Computed values

Ru(0001): B2* → 2 B* by optB88-vdW//rev-vdW-DF2 (remark: the same calculation in rev-vdW-DF2 missed its lab check) -> activation barrier from the adsorbed reactant 0.66 eV